gaseous SH(OMe), name: hydrido(methoxo)sulfur by CCSD(T)//ωB97X-D3(BJ) (remark: not checked against measurements) → vertical ionization energy 9.61 eV, adiabatic ionization energy 8.89 eV, adiabatic electron affinity 0.19 eV, anion vertical detachment energy 2.18 eV